Formula  Space group  Functional  Result
Ba2AuGa2  C2/c  DFT-r2SCAN  Ga 4p orbital occupancy per atom 2.7; centre of gravity of the occupied Ga 4p states with respect to the Fermi energy -2.27 eV
C14H8N6S2  P-1  r²SCAN+rVV10  C 2p orbital occupancy per atom 2.7; occupied C 2p band center relative to the valence band maximum -5.18 eV; H 1s orbital occupancy per atom 0.7; occupied H 1s band center relative to the valence band maximum -5.93 eV; N 2p orbital occupancy per atom 3.6; occupied N 2p band center relative to the valence band maximum -3.66 eV
orthorhombic Ba₂In₄PdPt  Amm2  DFT-r2SCAN  Ba 5p orbital occupancy per atom 5.9; centre of gravity of the occupied Ba 5p states with respect to the Fermi energy -13.96 eV; Pd 4d orbital occupancy per atom 9.4; centre of gravity of the occupied Pd 4d states with respect to the Fermi energy -3.13 eV; Pt 5d orbital occupancy per atom 9.2; centre of gravity of the occupied Pt 5d states with respect to the Fermi energy -3.16 eV
MoPd6Pt2  C2/m  DFT-r2SCAN  Mo 4d orbital occupancy per atom 4.9; centre of gravity of the occupied Mo 4d states with respect to the Fermi energy -3.41 eV; Pd 4d orbital occupancy per atom 9.2; centre of gravity of the occupied Pd 4d states with respect to the Fermi energy -2.93 eV; Pt 5d orbital occupancy per atom 8.9; centre of gravity of the occupied Pt 5d states with respect to the Fermi energy -3.44 eV